First-principles data

Ru₃Al₂Si (P3̄m1, no. 164) / PBE / density of states within about 0.4 eV of the Fermi level 0.502 states/eV per atom
Hf₂ZrTiSi₄ (Pm, no. 6), yttrium at the hafnium position (site 2 of 2), under +4.5% of biaxial strain in the (001) plane (on the ordered crystal's own axes), 25% Y / revPBE / density of states within about 0.4 eV of the Fermi level 0.370 states/eV per atom